1. α-cristobalite SiO2(101) with 4.9 single silanols per nm², band of the rock of CH2 bonded to two C (mixed with the rock of CH3 bonded to C; one mode per cell) at the reacting site before the step O-Ru(EtCp)* + N2H4 → O-Ru(NHNH2)* + EtCpH (earlier: Ru(EtCp)(dmpd) binds at O-H and loses dmpd as Hdmpd; dmpd = 2,4-dimethylpentadienyl), 1.6 nm² cell: PBEsol (remark: such values missed their lab check in r2SCAN+rVV10; another conformer than in r2SCAN+rVV10) harm. freq. 756 cm-1